compound  space group  case  theory  result
In2GeSiO7  Cm  -1.2% biaxial strain in the (010) plane  PBE  strain energy per atom 2.221 meV per atom; half-trace of the in-plane stress tensor (compression negative) -2.067 GPa
VWS₂Te₂  P3m1  -  HSE03  magnetic moment 0.17 μ_B/atom
zincblende BeS  F-43m  -  PBEsol  average volume per atom 14.2 Å³/atom
GeSi₅C₅Sn  P3m1  -  GFN1-xTB (tight binding)  calculated band gap 0.00 eV